Calculated properties

Compound, Symmetry, System, Method, Remark, Result
stibnite (Sb2S3), -, interstitial Mo (Mo_i), r²SCAN+rVV10, this charge state isn't settled, "net atomic charge of Mo from Bader analysis, defect charge state -4 0.88 e"
rhombohedral Bi2Se3, R-3m, interstitial Mo, r²SCAN+rVV10, -, "net atomic charge of Mo from Bader analysis, defect charge state +3 1.23 e"